First-principles data

| Compound | Symmetry | Case | Method | Remark | d_min(Mg–O) at peak stress (neighbor pairs of the unstrained lattice) [Å] | Length of the longest original Mg–O bond at the stress maximum [Å] |
|---|---|---|---|---|---|---|
| MgO | Fm-3m | sheared along [11-2] on (111), cell otherwise free to relax | r2SCAN | past the first instability in r2SCAN | 1.86 | 2.44 |